Q: What does WC give for ScVSiGe (space group P2_1) ((2+2) SL)?
A: The DOS within ~0.4 eV of EF is 0.604 states/eV per atom.

Q: What does GGA-PBEsol give for NiPdGe2 (space group Pmn21) (2 + 2 superlattice)?
A: The DOS within ~0.4 eV of EF is 0.320 states/eV per atom.

Q: What does rVV10 give for TaNbSeSTe2 (space group P3m1) (1 + 1 superlattice) (remark: doubtful: the average over energy may be far from the value at the Fermi level itself, and can even change the other way)?
A: The DOS within ~0.4 eV of EF is 0.732 states/eV per atom.

Task: estimate the GGA-PBE result for HfZrCN (space group P-6m2) (2 + 2 superlattice).
Answer: DOS within ~0.4 eV of EF 0.265 states/eV per atom

Q: What does LDA give for BaAl4 (space group I4/mmm)?
A: The DOS within ~0.4 eV of EF is 0.292 states/eV per atom.

Q: What does MS2 give for ZrTaGe2Si2 (space group P2) ((2+2) SL)?
A: The DOS within ~0.4 eV of EF is 0.282 states/eV per atom.

Task: estimate the PBE+D3 result for AlInGa2N2As2 (space group Pmm2) ((1+1) SL).
Answer: DOS within ~0.4 eV of EF 0.133 states/eV per atom

Q: What does GGA-PBE give for KNaAu2 (space group P4/mmm) (remark: doubtful)?
A: The DOS within ~0.4 eV of EF is 0.155 states/eV per atom.

Task: estimate the GGA-PBEsol result for Re4S2Se5Te (space group P3m1).
Answer: DOS within ~0.4 eV of EF 0.685 states/eV per atom

Task: estimate the TPSS result for InNaO (space group P4/mmm).
Answer: DOS within ~0.4 eV of EF 0.231 states/eV per atom

Task: estimate the GGA-PBE result for MgVAsP (space group P-6m2) ((2+2) SL).
Answer: DOS within ~0.4 eV of EF 0.435 states/eV per atom, near-EF spin polarization -13.92 % and max. atomic spin moment ms 0.848 μB

Q: What does GGA-PBEsol give for TiSe (space group Pnma) (remark: doubtful: the average over energy may be far from the value at the Fermi level itself, and can even change the other way)?
A: The DOS within ~0.4 eV of EF is 0.615 states/eV per atom.

Q: What does r²SCAN give for TaP2 (space group I4/mmm)?
A: The DOS within ~0.4 eV of EF is 0.363 states/eV per atom.

Task: estimate the GGA-PBEsol result for CoNiCu2Al4 (space group P4/mmm) ((2+2) SL).
Answer: DOS within ~0.4 eV of EF 0.320 states/eV per atom, near-EF spin polarization -2.04 % and max. atomic spin moment ms 0.509 μB

Q: What does r2SCAN+rVV10 give for MnCoNi (space group I4mm) (remark: doubtful)?
A: The DOS within ~0.4 eV of EF is 1.383 states/eV per atom.

Task: estimate the GGA-PBEsol result for Ga4PAsSb2 (space group Cm).
Answer: DOS within ~0.4 eV of EF 0.055 states/eV per atom

Q: What does vdW-DF-cx give for ZrTiN (space group Pmn21)?
A: The DOS within ~0.4 eV of EF is 0.537 states/eV per atom.

Task: estimate the GGA-PBE result for cubic BaPbO3 (space group Pm-3m) (remark: doubtful).
Answer: DOS within ~0.4 eV of EF 0.134 states/eV per atom

Q: What does r²SCAN give for MnPtTeSe (space group Pma2) ((2+2) SL)?
A: The DOS within ~0.4 eV of EF is 0.521 states/eV per atom, the near-EF spin polarization is -10.91 % and the max. atomic spin moment ms is 3.782 μB.

Q: What does revPBE give for WSiC2 (space group P6_3mc)?
A: The DOS within ~0.4 eV of EF is 0.450 states/eV per atom.

Q: What does GGA-PBEsol give for CrMoN2 (space group P6_3/mmc)?
A: The DOS within ~0.4 eV of EF is 0.599 states/eV per atom.

Task: estimate the GGA-PBEsol result for Ru4Zn2SnGe (space group P4/mmm) ((2+2) SL).
Answer: DOS within ~0.4 eV of EF 0.934 states/eV per atom

Task: estimate the GGA-PBE result for TiVGe2Si2 (space group F222) ((1+1) SL).
Answer: DOS within ~0.4 eV of EF 0.408 states/eV per atom

Task: estimate the GGA-PBE result for MnNi3Zn4 (space group P4/mmm).
Answer: DOS within ~0.4 eV of EF 0.473 states/eV per atom, near-EF spin polarization -25.86 % and max. atomic spin moment ms 3.354 μB

Q: What does GGA-PBE give for CoPtPdNi (space group Pmmm)?
A: The DOS within ~0.4 eV of EF is 1.370 states/eV per atom, the near-EF spin polarization is -64.03 % and the max. atomic spin moment ms is 2.018 μB.

Q: What does LDA give for CoNiSi4 (space group R-3m)?
A: The DOS within ~0.4 eV of EF is 0.188 states/eV per atom.

Q: What does r²SCAN give for Hf2ZrSnH8 (space group R-3m) ((2+2) SL)?
A: The DOS within ~0.4 eV of EF is 0.271 states/eV per atom.

Q: What does optB88-vdW give for PtPdTe2Se2 (space group Pm)?
A: The DOS within ~0.4 eV of EF is 0.418 states/eV per atom.

Task: estimate the r2SCAN+rVV10 result for AlW2 (space group Fmmm).
Answer: DOS within ~0.4 eV of EF 0.472 states/eV per atom

Task: estimate the BLYP result for Cu6PdRhN2 (space group P4/mmm) ((2+2) SL) (remark: doubtful).
Answer: DOS within ~0.4 eV of EF 0.442 states/eV per atom

Task: estimate the rSCAN result for TaNbAsP (space group Imm2) ((1+1) SL).
Answer: DOS within ~0.4 eV of EF 0.202 states/eV per atom

Q: What does PW91 give for Ni4PtGeSi2 (space group Pmm2) (1 + 1 superlattice) (remark: doubtful: the average over energy may be far from the value at the Fermi level itself, and can even change the other way)?
A: The DOS within ~0.4 eV of EF is 0.597 states/eV per atom.